Computed values

We ran BEEF-vdW on orthorhombic Hf3NiO [Cmcm] and found that its atomic volume is 16 Å³ per atom.
When tetragonal Nb2Co [I4/mcm] is calculated with DFT-r2SCAN, the atomic volume is 15 Å³ per atom.